{"formula": "Zr3Fe2Pd2As4", "sg": "Pm", "xc": "DFT-r2SCAN", "magnetic moment [μB per atom]": 0.38}
{"formula": "Cr6O11", "sg": "P-1", "xc": "r2SCAN+U", "magnetic moment [μB per atom]": 0.82}